DFT results

We ran rev-vdW-DF2 on atomic H adsorbed on Al-terminated γ-TiAl(110) precovered with 6.6 H per nm² (in-plane cell area 1.37 nm²) (remark: the layer has a lower arrangement that the search missed) and found that its minimum adsorbate–surface H–Al distance is 1.84 angstrom and its minimum adsorbate–surface H–Ti distance is 1.92 angstrom.
We ran ωB97M-V with measured sublimation enthalpies on the reaction Ru(dmpd)2(g) + 13 O3(g) → Ru(s) + 14 CO2(g) + 11 H2O(g) (dmpd: 2,4-dimethylpentadienyl) (remark: this method missed its lab check) and found that its 298 K reaction enthalpy is -109.25 eV.